DFT results

Crystal  Space group  Case  Method  Remark  Result
NbScO4  Cmmm  -  HSE06 hybrid DFT  doubtful: it includes the strain energy of another functional's geometry  ΔHf -3.23 eV/atom
rock-salt ScP  Fm-3m  -  GGA-PBEsol  -  longitudinal wave speed cL in a polycrystal 7.449 km/s; transverse sound velocity vt of the polycrystalline aggregate 4.372 km/s; Debye temperature from elastic constants 549.5 K
Ga2AlTe4  Fmm2  -  GGA-PBEsol  -  average volume per atom 30.7 Å3/atom
As2SnTeSe4  P1  -  GGA-PBEsol  -  volumetric mass density 4.982 g/cm³; average distance from each atom to its closest neighbor 2.481 Å; lattice constant a 6.312 Å; cell parameter along the b axis 6.710 Å; lattice constant c 6.840 Å; mean bond length between the As site and its 3 nearest neighbours 2.517 Å
HgNi6Mn  P4/mmm  -  DFT-LDA  -  average volume per atom 11.2 Å3/atom
Cu3Ru2Mo3  R32  -  HISS  without LO-TO splitting  highest-frequency Γ mode without LO–TO splitting 310 cm^-1
NiPt2Fe  P4/mmm  -0.5% uniaxial strain along [100]  GGA-PBEsol  -  average volume per atom 13.2 Å3/atom
eta-AuSn4  Ccce  +6.75% shear strain between [100] and [010]  r2SCAN meta-GGA  doubtful  E_strain 3.829 meV per atom